| formula | symmetry | case | method | average volume per atom [Å^3/atom] |
|---|---|---|---|---|
| TaNb3C4 | Cmmm | -1% biaxial strain in the (001) plane | MACE-MPA-0 (machine-learned potential) | 11.2 |